DFT results

| compound | case | theory | remark | result |
|---|---|---|---|---|
| amorphous In-Ga mixed oxide with a molar In-to-Ga ratio of 1:2 | O atom (bonded to 1 In and 2 Ga; 3.12 Å from the defect) at interstitial H (charge -1; as H on metal; nearest metals Ga at 1.6 Å, In at 2.1 Å, Ga at 2.8 Å, Ga at 2.8 Å and Ga at 2.8 Å) | HSE06 on r2SCAN geometries | such values missed their lab check; a learned potential made the glass; usually not the lowest form at this charge; the sign means little, as η is near 1 | ¹⁷O quadrupole coupling C_Q (eQV_zz/h) -3.98 MHz |
| amorphous In-Ga mixed oxide with a molar In-to-Ga ratio of 2:1 | O atom (bonded to 1 In and 2 Ga; 2.72 Å from the defect) at interstitial H (charge -1; as H on metal; nearest metals Ga at 1.5 Å, In at 2.5 Å, Ga at 2.6 Å, Ga at 3.1 Å and In at 3.4 Å) | LAK on r2SCAN geometries | such values missed their lab check; a learned potential made the glass; usually not the lowest form at this charge; includes a lasting rearrangement of the glass; the sign means little, as η is near 1 | ¹⁷O quadrupole coupling C_Q (eQV_zz/h) -3.98 MHz |
| amorphous mixed oxide of indium, gallium and zinc in the atomic proportions 1:4:1 | O atom (bonded to 3 Ga at 1.83 to 1.94 Å), defect-free, melt-quenched sample 6 | r2SCAN with semicore states | such values missed their lab check; a learned potential made the glass | ¹⁷O quadrupole coupling C_Q (eQV_zz/h) 5.70 MHz |
| amorphous In-Ga-Zn oxide (In:Ga:Zn = 3:2:1) | O atom (bonded to 3 In and 1 Ga; 2.40 Å from the defect) at an O vacancy (charge 0; the missing O was bonded to 2 In, 1 Ga and 1 Zn; nearest metals Ga at 1.5 Å, In at 2.1 Å, In at 2.6 Å, Zn at 2.9 Å and Zn at 3.0 Å) | LAK on r2SCAN geometries | such values missed their lab check; a learned potential made the glass | ¹⁷O quadrupole coupling C_Q (eQV_zz/h) -2.13 MHz |
| amorphous Ga-Zn mixed oxide with a molar Ga-to-Zn ratio of 2:1 | O atom (bonded to 2 Ga and 2 Zn; 3.18 Å from the defect) at an O vacancy holding one H (charge -1; as H on metal; the missing O was bonded to 2 Ga and 2 Zn; nearest metals Ga at 1.8 Å, Zn at 2.1 Å, Zn at 2.1 Å, Ga at 2.4 Å and Ga at 3.3 Å) | LAK on r2SCAN geometries | such values missed their lab check; a learned potential made the glass; metals trap two of the electrons; includes a lasting rearrangement of the glass | ¹⁷O quadrupole coupling C_Q (eQV_zz/h) 2.15 MHz |
| amorphous mixed oxide of indium, gallium and zinc in the atomic proportions 3:1:1 | O atom (bonded to 2 In, 1 Ga and 1 Zn; 2.22 Å from the defect) at an O vacancy with one H 4.0 Å away (charge -1; as H on metal; the missing O was bonded to 2 In and 2 Zn; the metals nearest to the vacant site are Ga at 1.6 Å, In at 1.6 Å, Zn at 2.1 Å, Ga at 3.2 Å and Zn at 3.4 Å) | r2SCAN | such values missed their lab check; a learned potential made the glass; it may ionize in a larger cell; metals trap two of the electrons, and in HSE06 such forms are almost never as stable as charge +1 | ¹⁷O quadrupole coupling C_Q (eQV_zz/h) 2.58 MHz; quadrupole asymmetry parameter η 0.28 |
| amorphous mixed oxide of indium, gallium and zinc in the atomic proportions 1:1:2 | O atom (bonded to 2 Ga and 1 Zn at 1.82 to 1.98 Å), defect-free, melt-quenched sample 8 | r2SCAN with semicore states | such values missed their lab check; a learned potential made the glass | ¹⁷O quadrupole coupling C_Q (eQV_zz/h) 5.85 MHz |
| amorphous In-Ga mixed oxide with a molar In-to-Ga ratio of 3:1 | O atom (bonded to 2 In and 1 Ga; 3.03 Å from the defect) at interstitial H (charge -1; as H on metal; nearest metals Ga at 1.7 Å, In at 2.3 Å, Ga at 2.9 Å, Ga at 3.2 Å and In at 3.3 Å) | LAK on r2SCAN geometries | such values missed their lab check; a learned potential made the glass; usually not the lowest form at this charge | ¹⁷O quadrupole coupling C_Q (eQV_zz/h) 2.92 MHz |
| amorphous mixed oxide of indium, gallium and zinc in the atomic proportions 1:1:4 | O atom (bonded to 1 In and 3 Zn at 1.95 to 2.29 Å), defect-free, melt-quenched sample 5 | r2SCAN with semicore states | such values missed their lab check; a learned potential made the glass | ¹⁷O quadrupole coupling C_Q (eQV_zz/h) -2.68 MHz |
| amorphous In-Zn oxide (In:Zn = 2:1) | O atom (bonded to 3 In and 1 Zn at 1.94 to 2.33 Å), defect-free, quenched sample 3 | r2SCAN with semicore states | such values missed their lab check; a learned potential made the glass; the sign means little, as η is near 1 | ¹⁷O quadrupole coupling C_Q (eQV_zz/h) 2.11 MHz |
| amorphous In-Zn mixed oxide with a molar In-to-Zn ratio of 1:3 | O atom (bonded to 1 In and 3 Zn; 3.19 Å from the defect) at an O vacancy (charge +2; the missing O was bonded to 1 In and 3 Zn; nearest metals Zn at 2.3 Å, Zn at 2.3 Å, Zn at 2.5 Å, In at 2.5 Å and Zn at 3.1 Å) | r2SCAN | such values missed their lab check; a learned potential made the glass; includes a lasting rearrangement of the glass | ¹⁷O quadrupole coupling C_Q (eQV_zz/h) -3.53 MHz; quadrupole asymmetry parameter η 0.89 |
| amorphous Ga-Zn mixed oxide with a molar Ga-to-Zn ratio of 5:1 | O atom (bonded to 3 Ga; 3.73 Å from the defect) at interstitial H (charge +1; as a hydroxyl; nearest metals Ga at 2.4 Å, Zn at 2.5 Å, Zn at 2.5 Å, Ga at 2.6 Å and Ga at 2.8 Å) | LAK on r2SCAN geometries | such values missed their lab check; a learned potential made the glass | ¹⁷O quadrupole coupling C_Q (eQV_zz/h) 4.87 MHz |
| amorphous Ga-Zn mixed oxide with a molar Ga-to-Zn ratio of 1:2 | O atom (bonded to 1 Ga and 2 Zn; to 1 Ga and 3 Zn without the defect; 2.65 Å from the defect) at an O vacancy (charge 0; the missing O was bonded to 3 Ga; nearest metals Ga at 1.4 Å, Ga at 1.7 Å, Ga at 2.4 Å, Zn at 3.4 Å and Zn at 3.7 Å) | r2SCAN | such values missed their lab check; a learned potential made the glass; includes a lasting rearrangement of the glass | ¹⁷O quadrupole coupling C_Q (eQV_zz/h) 5.73 MHz; quadrupole asymmetry parameter η 0.35 |
| amorphous In-Zn mixed oxide with a molar In-to-Zn ratio of 5:1 | O atom (bonded to 3 In; 3.49 Å from the defect) at an O vacancy (charge +2; the missing O was bonded to 3 In; nearest metals In at 1.9 Å, In at 2.1 Å, In at 3.0 Å, In at 3.6 Å and In at 3.7 Å) | LAK on r2SCAN geometries | such values missed their lab check; a learned potential made the glass; includes a lasting rearrangement of the glass | ¹⁷O quadrupole coupling C_Q (eQV_zz/h) 5.45 MHz |
| amorphous In-Ga-Zn oxide (In:Ga:Zn = 4:1:1) | O atom (bonded to 2 In and 1 Ga; 3.74 Å from the defect) at an O vacancy (charge 0; the missing O was bonded to 2 In, 1 Ga and 1 Zn; nearest metals Zn at 1.7 Å, Ga at 2.0 Å, In at 2.4 Å, In at 2.6 Å and Ga at 3.2 Å) | LAK on r2SCAN geometries | such values missed their lab check; a learned potential made the glass | ¹⁷O quadrupole coupling C_Q (eQV_zz/h) 3.31 MHz |
| amorphous In-Ga mixed oxide with a molar In-to-Ga ratio of 1:1 | O atom (bonded to 2 In and 1 Ga; 2.82 Å from the defect) at an O vacancy holding one H (charge -1; as H on metal; the missing O was bonded to 3 In and 1 Ga; nearest metals Ga at 1.7 Å, In at 2.0 Å, In at 2.4 Å, In at 2.7 Å and In at 2.9 Å) | HSE06 on r2SCAN geometries | such values missed their lab check; a learned potential made the glass; the structure isn't a minimum in HSE06; it may ionize in a larger cell; metals trap two of the electrons, and in HSE06 such forms are almost never as stable as charge +1 | ¹⁷O quadrupole coupling C_Q (eQV_zz/h) 5.30 MHz |